Calculated properties

| Formula | Symmetry | System | Method | Remark | Result |
|---|---|---|---|---|---|
| RhNbO4 | P2/c | (001) surface, 5.1 Å film | vdW-DF-cx | - | VBM depth below vacuum 5.55 eV |
| Ti₃FeIr₂ intermetallic | P4/mmm | (101) face, 11.2 Å slab | GGA-PBEsol | - | specific surface energy 2.82 J/m² |
| UGeTe | I4/mmm | Nb substituting for U, 25% Nb | HISS | - | net spin magnetization integrated over the cell 5.628 μ_B; largest local spin magnetic moment μ_spin 1.915 μ_B |
| AgAuAl2O4 | C2/m | - | revTPSS | doubtful: it includes the strain energy of another functional's geometry | enthalpy of formation -1.95 eV/atom |
| MgTiO₃ (magnesium titanium oxide) | P1̄ | (100) face, 10.0 Å slab | rigid-ion Morse (force field) | - | specific surface energy 0.78 J/m² |
| Hf₅VAg₄ intermetallic | Cmmm | - | r²SCAN | - | enthalpy of formation -0.02 eV/atom |
| SrPtSb (strontium platinum antimonide) | P6̄m2 | neutral Sb vacancy (V_Sb), supercell of 24 atoms | LDA | - | density of states within about 0.4 eV of the Fermi energy 0.523 states/eV per atom |
| Fe1 Ga1 Ge1 Mn5 | Amm2 | - | r²SCAN | - | magnetization M 1.55 μ_B/atom |
| Pd₄Si (palladium silicide) | P4/nbm | (101) face, 9.1 Å slab | optB86b-vdW | - | density of states within about 0.2 eV of the Fermi energy 0.437 states/eV per atom |
| WPt₅Zn₄ intermetallic | P4/mmm | (101) face, 5.5 Å slab | PET-OMAD-S (machine-learned potential) | - | specific surface energy 1.68 J/m² |
| Zr₅S₈ (zirconium sulfide) | R3̄m | neutral Zr vacancy (V_Zr) (site 2 of 3), supercell of 26 atoms | HSE06 | - | density of states within about 0.4 eV of the Fermi energy 0.189 states/eV per atom |
| Rh₃Ni₅ intermetallic | Cmmm | - | SevenNet-l3i5 (machine-learned potential) | - | cell volume per atom 12.3 Å³ per atom |